{"formula": "InGaAl2O6", "sg": "No. 146", "case": "neutral missing aluminum atom (VAl) (site 2 of 2), 40-atom cell", "xc": "PBE+D4", "net spin moment of the cell [μB]": 3, "largest spin moment on one atom [μB]": 0.374}